Simulation summary

Ge0.31As0.25Sb0.13Te0.31 glass | r2SCAN with HSE06's shift (remark: a learned potential made the glass; this method failed a lab check: Tauc gap, between like materials) | calculated Tauc gap: 0.429 eV
In0.69Sn0.16Ga0.15O1.58 glass | r2SCAN with HSE06's shift (remark: a learned potential made the glass) | refractive index at 633 nm: 2.099